Calculated properties

LaPd5Al2 in I4/mmm
functional: PBE
formation energy: -0.88 eV/atom

LiYBiSb in #129, without spin polarization
functional: r2SCAN
shear modulus: 32 GPa
Young's modulus: 79 GPa

ArTl2F6 in Fm-3m
functional: r2SCAN
formation energy: -1.71 eV/atom

Al4GeO8 in #12
functional: HSE06
formation energy: -2.82 eV/atom

Rb2LiFeAs2 in #115
functional: r2SCAN+rVV10
formation energy: -0.50 eV/atom

Ni2FeGa in Fm-3m
functional: r2SCAN
largest atomic moment: 3.09 μB
magnetisation: 0.94 T
size of the spin polarisation at Fermi level: 61 %
lead of parallel spins over the best other order: 49 meV per magnetic atom
experiment: Ni2FeGa (orthorhombic martensite): saturation moment per atom 0.792 μB (5 K)

TlBO2 in #4
functional: r2SCAN+rVV10
bulk modulus: 22 GPa

RbKPd in #69
functional: r2SCAN
formation energy: 0.15 eV/atom